In2ScYTe4 [P2/m, no. 10]
functional: r²SCAN+rVV10
yttrium electric field gradient (Vzz): -0.68 ×10²¹ V/m²
η of the EFG at Y: 0.37
scandium electric field gradient (Vzz): -0.60 ×10²¹ V/m²
η of the EFG at Sc: 0.28
magnitude of the Sc quadrupole coupling constant: 3.17 MHz
frequency of the uppermost Sc NQR line: 0.674 MHz

iron-iodine boracite (Fe3B7O13I) [F-43c, no. 219]
functional: r²SCAN+U
iron electric field gradient (Vzz): 16.1 ×10²¹ V/m²
η of the EFG at Fe: 0.88
iodine electric field gradient (Vzz): -0.67 ×10²¹ V/m²
η of the EFG at I: 0.00
magnitude of the I quadrupole coupling constant: 11.1 MHz
frequency of the uppermost I NQR line: 3.34 MHz

GaZn16Y2 [R3m, no. 160]
functional: DFT (r2SCAN)
gallium electric field gradient (Vzz): -7.23 ×10²¹ V/m²
η of the EFG at Ga: 0.00
magnitude of the Ga quadrupole coupling constant: 29.9 MHz
frequency of the uppermost Ga NQR line: 14.9 MHz

β′-RuTa
functional: DFT (r2SCAN)
tantalum electric field gradient (Vzz): 1.73 ×10²¹ V/m²
η of the EFG at Ta: 0.00
magnitude of the Ta quadrupole coupling constant: 132 MHz
frequency of the uppermost Ta NQR line: 28.3 MHz
ruthenium electric field gradient (Vzz): 2.39 ×10²¹ V/m²
η of the EFG at Ru: 0.00

Zr2SeS2 [C2/m, no. 12]
functional: DFT (r2SCAN)
selenium electric field gradient (Vzz): 1.20 ×10²¹ V/m²
η of the EFG at Se: 0.91
sulfur electric field gradient (Vzz): 0.70 ×10²¹ V/m²
η of the EFG at S: 0.90
magnitude of the S quadrupole coupling constant: 1.18 MHz
frequency of the uppermost S NQR line: 0.664 MHz

La2Ga2Te [R-3m]
functional: r²SCAN+rVV10
lanthanum electric field gradient (Vzz): 1.79 ×10²¹ V/m²
η of the EFG at La: 0.00
magnitude of the La quadrupole coupling constant: 8.91 MHz
frequency of the uppermost La NQR line: 1.91 MHz
gallium electric field gradient (Vzz): -1.87 ×10²¹ V/m²
η of the EFG at Ga: 0.00

LaScCu2Ga2 [P-3m1]
functional: DFT (r2SCAN)
gallium electric field gradient (Vzz): 7.22 ×10²¹ V/m²
η of the EFG at Ga: 0.00
magnitude of the Ga quadrupole coupling constant: 29.9 MHz
frequency of the uppermost Ga NQR line: 14.9 MHz

Ba3PBr2 [Fddd, no. 70]
functional: r²SCAN+rVV10
phosphorus electric field gradient (Vzz): 0.57 ×10²¹ V/m²
η of the EFG at P: 0.13

In2Ag2Pd2ZrMg [P-4m2, no. 115]
functional: DFT (r2SCAN)
silver electric field gradient (Vzz): 3.40 ×10²¹ V/m²
η of the EFG at Ag: 0.79

LiZn(CO3)(OH) [Pmn21, no. 31]
functional: DFT (r2SCAN)
carbon electric field gradient (Vzz): 2.97 ×10²¹ V/m²
η of the EFG at C: 0.08

CaTiB2O6 [R-3, no. 148]
functional: DFT (r2SCAN)
oxygen electric field gradient (Vzz): 5.52 ×10²¹ V/m²
η of the EFG at O: 0.93
magnitude of the O quadrupole coupling constant: 3.42 MHz
frequency of the uppermost O NQR line: 0.914 MHz

thallium(III) fluoride (TlF3) [Pnma, no. 62]
functional: DFT (r2SCAN)
thallium electric field gradient (Vzz): -15.1 ×10²¹ V/m²
η of the EFG at Tl: 0.15

Ag3LaS3 [R-3, no. 148]
functional: DFT (r2SCAN)
silver electric field gradient (Vzz): 1.79 ×10²¹ V/m²
η of the EFG at Ag: 0.48
lanthanum electric field gradient (Vzz): 2.52 ×10²¹ V/m²
η of the EFG at La: 0.00
magnitude of the La quadrupole coupling constant: 12.6 MHz
frequency of the uppermost La NQR line: 2.69 MHz

CaFeSi [Cmme]
functional: r²SCAN+rVV10
calcium electric field gradient (Vzz): 0.15 ×10²¹ V/m²
η of the EFG at Ca: 0.95
magnitude of the Ca quadrupole coupling constant: 0.144 MHz
frequency of the uppermost Ca NQR line: 0.028 MHz
iron electric field gradient (Vzz): 1.45 ×10²¹ V/m²
η of the EFG at Fe: 0.83

NiCaP4O12 [C2/c, no. 15]
functional: r²SCAN+U
calcium electric field gradient (Vzz): 1.89 ×10²¹ V/m²
η of the EFG at Ca: 0.90
magnitude of the Ca quadrupole coupling constant: 1.86 MHz
frequency of the uppermost Ca NQR line: 0.365 MHz
nickel electric field gradient (Vzz): -1.55 ×10²¹ V/m²
η of the EFG at Ni: 0.23

BaVO3 [Pm-3m]
functional: r²SCAN+U
barium electric field gradient (Vzz): 0.00 ×10²¹ V/m²
vanadium electric field gradient (Vzz): 0.00 ×10²¹ V/m²
oxygen electric field gradient (Vzz): 4.61 ×10²¹ V/m²
η of the EFG at O: 0.00
magnitude of the O quadrupole coupling constant: 2.86 MHz
frequency of the uppermost O NQR line: 0.857 MHz

Cd[B(OH)4]2·2H2O [P2/c, no. 13]
functional: r²SCAN+rVV10
cadmium electric field gradient (Vzz): 4.76 ×10²¹ V/m²
η of the EFG at Cd: 0.00
boron electric field gradient (Vzz): 0.105 ×10²¹ V/m²
η of the EFG at B: 0.54
magnitude of the B quadrupole coupling constant: 0.103 MHz
frequency of the uppermost B NQR line: 0.054 MHz

Zn3Rh2Ba [P6/mmm, no. 191]
functional: DFT (r2SCAN)
zinc electric field gradient (Vzz): 7.89 ×10²¹ V/m²
η of the EFG at Zn: 0.06
magnitude of the Zn quadrupole coupling constant: 23.3 MHz
frequency of the uppermost Zn NQR line: 6.97 MHz

YIrGe [Pnma]
functional: DFT (r2SCAN)
yttrium electric field gradient (Vzz): -3.65 ×10²¹ V/m²
η of the EFG at Y: 0.55
germanium electric field gradient (Vzz): 4.34 ×10²¹ V/m²
η of the EFG at Ge: 0.55
magnitude of the Ge quadrupole coupling constant: 20.6 MHz
frequency of the uppermost Ge NQR line: 3.35 MHz

Au4Cu5Rh [P4/mmm, no. 123]
functional: DFT (r2SCAN)
rhodium electric field gradient (Vzz): -3.45 ×10²¹ V/m²
η of the EFG at Rh: 0.00

Ti3Fe2Rh [P4/mmm]
functional: DFT (r2SCAN)
iron electric field gradient (Vzz): 0.88 ×10²¹ V/m²
η of the EFG at Fe: 0.00
rhodium electric field gradient (Vzz): -0.21 ×10²¹ V/m²
η of the EFG at Rh: 0.00

PuLi2Cs2S4 [C2/m, no. 12]
functional: r²SCAN+rVV10
cesium electric field gradient (Vzz): -7.99 ×10²¹ V/m²
η of the EFG at Cs: 0.02
magnitude of the Cs quadrupole coupling constant: 0.662 MHz
frequency of the uppermost Cs NQR line: 0.142 MHz
lithium electric field gradient (Vzz): 0.057 ×10²¹ V/m²
η of the EFG at Li: 0.84

Bi2Pb5Se8 [P-3m1, no. 164]
functional: r²SCAN+rVV10
bismuth electric field gradient (Vzz): 0.32 ×10²¹ V/m²
η of the EFG at Bi: 0.00
magnitude of the Bi quadrupole coupling constant: 3.30 MHz
frequency of the uppermost Bi NQR line: 0.551 MHz

Sr2LaPaAs4 [P2/m]
functional: r²SCAN+rVV10
lanthanum electric field gradient (Vzz): 4.52 ×10²¹ V/m²
η of the EFG at La: 0.52
magnitude of the La quadrupole coupling constant: 22.5 MHz
frequency of the uppermost La NQR line: 4.69 MHz